AlB2-type YB2, W atom occupying an Y lattice site, 1 in 18 by HSE06 (remark: doubtful: it includes the strain energy of another functional's geometry) -> substitution energy 0.53 eV
PbZrSr2O6 [P2_1/c, #14], La atom occupying a Zr lattice site, 1 in 4 by PBEsol -> substitution energy 3.81 eV
TiCoSi [P-62m], Fe substituting for Co, 1 in 9 by HSE06 -> substitution energy 0.98 eV
SnSr2O2S2 [C2/m, #12], Br atom occupying a S lattice site, 1 in 8 by r²SCAN -> substitution energy 0.92 eV
TaLaBa2O6 [R-3, #148], Pb atom occupying a Ta lattice site, 1 in 4 by PBEsol -> substitution energy 9.22 eV
Al2ZnTe4 [P-42m, #111], Ni atom occupying an Al lattice site, 1 in 8 by SevenNet-l3i5 (machine-learned potential) -> substitution energy 1.45 eV
Sn4HfSe10 [C2/m, #12], Sb atom occupying a Se lattice site (site 4 of 5), 1 in 20 by optB88-vdW (remark: doubtful: it includes the strain energy of another functional's geometry) -> substitution energy 1.01 eV
ZrHf2Se2Te4 [P3m1, #156], Sb atom occupying a Se lattice site (next to 3 Zr), 1 in 8 by rev-vdW-DF2 (remark: doubtful: it includes the strain energy of another functional's geometry) -> substitution energy 2.05 eV
CaTi2O4-type Al2MgO4, H atom occupying an O lattice site (next to 4 Al), 1 in 40 by PBEsol -> substitution energy 7.44 eV
ordered GaTe0.25Se0.75 [Pmn2_1, #31], Al atom occupying a Ga lattice site (site 3 of 4), 1 in 16 by LDA (remark: doubtful: it includes the strain energy of another functional's geometry) -> substitution energy -0.31 eV
Sn3Si4Ge7 [R3, #146], Sb atom occupying a Ge lattice site (site 2 of 3), 1 in 14 by vdW-DF3-opt2 (remark: doubtful: it includes the strain energy of another functional's geometry) -> substitution energy 0.60 eV
Sr3ZnPtO6 [R-3c], Rh substituting for Pt, 1 in 4 by LDA (remark: doubtful: it includes the strain energy of another functional's geometry) -> substitution energy -0.17 eV